Be2Sn2AsP3 (C2) / HSE06 with spin–orbit coupling / undoped Seebeck coefficient (900 K): 19 μV/K
Sn2As2Te5 (P-3m1) / r2SCAN with spin–orbit coupling (remark: The undoped crystal's own electrons and holes change the coefficient by 10 μV/K or more up to 10¹⁹ per cm³ at 300 K, up to 10²⁰ at 600 K and up to 10²⁰ at 900 K, and the second set's often at heavier doping and lower temperature too. Those values hang on the gap, and on giving electrons and holes the same relaxation time. r2SCAN usually makes a gap too narrow) / undoped Seebeck coefficient (a, 900 K): 27 μV/K / undoped Seebeck coefficient (c, 900 K): 104 μV/K